First-principles data

Calculations on Mg4IrCu intermetallic (space group I422) (at p = 2.5 GPa) with PET-OMAD-S (machine-learned potential) yield a lowest zone-center optical phonon frequency (negative if imaginary) of 112.8 1/cm.

With GGA-PBEsol, we obtain for indium iron vanadium bromide (InFeVBr6) (space group P312) (remark: not the ground state) a lowest zone-center optical phonon frequency (negative if imaginary) of 39.68 1/cm.

Calculations on ordered Ga0.25Al0.75Sb0.25As0.75 (space group R3m) (ε = -3.6% along [1-100], all other strain components zero) with r²SCAN yield a lowest zone-center optical phonon frequency (negative if imaginary) of 45.69 1/cm.

With GGA-PBEsol, we obtain for MgVO3 (space group Cmcm) (-1% uniaxial strain along [001]) a lowest zone-center optical phonon frequency (negative if imaginary) of 89.92 1/cm.

With MACE-MPA-0 (machine-learned potential), we obtain for strontium lithium oxide (SrLiO2) (space group P4/mmm) a lowest zone-center optical phonon frequency (negative if imaginary) of 99.36 1/cm.

With r²SCAN, we obtain for rhombohedral perovskite KNbO3 (under uniaxial strain of +4.5% in the [11-20] direction) a lowest zone-center optical phonon frequency (negative if imaginary) of 157.3 1/cm, a mean κ_lat (T = 300 K) of 8.489 W/m·K, an in-plane (⊥ c) lattice thermal conductivity at 300 K of 8.402 W/m·K, a lattice thermal conductivity κL along c at 300 K of 8.663 W/m·K and a direction-averaged lattice contribution to the thermal conductivity at 300 K with every element isotopically pure of 8.533 W/m·K. Experiment gives unstrained KNbO3 (orthorhombic, Amm2) a thermal conductivity of 4 W/(m K).

With GGA-PBEsol, we obtain for NbCuNi6 intermetallic (space group Cmmm) ((001) in-plane biaxial strain of -2%) a lowest zone-center optical phonon frequency (negative if imaginary) of 107.4 1/cm.

Calculations on beryllium mercury sulfide (BeHgS2) (space group I-42d) with MACE-MPA-0 (machine-learned potential) yield a lowest zone-center optical phonon frequency (negative if imaginary) of 49.45 1/cm.

With HSE, we obtain for PtAlSn intermetallic (space group F-43m) a lowest zone-center optical phonon frequency (negative if imaginary) of 167.5 1/cm.

With r²SCAN, we obtain for Pd7Ga intermetallic (space group Fm-3m) (lattice fixed to that of Pd7Sn) a lowest zone-center optical phonon frequency (negative if imaginary) of 40.41 1/cm, a λe-ph of 0.426 and a conduction-electron mean free path at 300 K of 4.043 nm.

With r²SCAN, we obtain for AuCu4In (space group F-43m) a lowest zone-center optical phonon frequency (negative if imaginary) of 75.10 1/cm.

With GGA-PBEsol, we obtain for ordered Cd0.4Zn0.6O (space group Cm) (under uniaxial strain of -2.4% in the [100] direction) a lowest zone-center optical phonon frequency (negative if imaginary) of 50.81 1/cm.